Simulation summary

Cu3Sc3SiSe8 (space group P-4, No. 81), under biaxial strain of -3.6% in the (001) plane by r²SCAN+SOC -> volume 24 Å³ per atom